Computed values

InGeSe₃ (P-31m, no. 162)
functional: DFT-HSE06
computed least direct gap: 1.84 eV
computed band gap with spin-orbit coupling: 1.38 eV

Cu3ScSe3 (R-3)
functional: DFT-HSE06
computed least direct gap: 1.91 eV
computed band gap with spin-orbit coupling: 1.67 eV
density: 5.95 g/cm³
energy above competing phases: -10 meV/atom
expt.: Cu3ScSe3 (trigonal, Cu2Gd2/3Se2 type): density 6.34 g/cm³ (X-ray)